DFT results

crystal; symmetry; method; volume [Å³ per atom]
BaNiTiS₃; Cmcm; r²SCAN; 19.4
Ta₂V₃Mo₄; C2/m; r²SCAN; 15.3
KYBeF₆; P2₁/m; r²SCAN; 13.1
BaCaZnTe₃; Cmcm; r²SCAN+rVV10; 32.8
BaPH; R3m; r²SCAN; 24.9
Ca₄Ni₂Ga₃; C2/m; r²SCAN; 22.5
ScTaCoRu; F4̄3m; r²SCAN; 15.4
Na3InBr4; P2/c; r²SCAN+rVV10; 28.4
YbCrMnP₂; I4̄m2; r²SCAN; 16.6
Ho5In3; P63/mcm; r²SCAN; 28.4
ScZr₅Zn₄; P4/mmm; r²SCAN; 19.5
Ce(CN2)F; Cmcm; r²SCAN; 12.9